Simulation summary

r2SCAN run on beta-K2SO4-type barium orthosilicate finished: separation between the STH level and the top of the valence band = 1.96 eV, self-trapped hole (STH) binding energy = 0.72 eV